First-principles data

With PBE, we obtain for a substitutional Ge impurity at the N site (next to 2 In and 4 Sc) in tetragonal ScInN2 [P4/mmm, tetragonal] (1 of 16 replaced) (remark: doubtful: the moment doesn't fit the electron count, so bands are partly filled on this k-mesh) a total magnetization of the cell of 0.555 μ_B and a maximum atom-resolved spin moment of 0.087 μ_B.

With PBE+D3(BJ), we obtain for the (11-20) surface of wurtzite CdSe [P63mc] (6.4 Å film) a CBM depth below vacuum of 4.0 eV. When CdSe (hexagonal, P63mc) is measured, the electron affinity is 4.95 eV.

Calculations on a (001)-oriented surface of monoclinic GeSiO4 [P21/c, monoclinic] (4.7 Å thick film) with rigid-ion Morse (force field) yield a surface energy σ of 1.7 J/m2.

With rVV10, we obtain for rhombohedral Sn3GeI8 [R-3m, rhombohedral] an electron band mass of 0.30 m_e.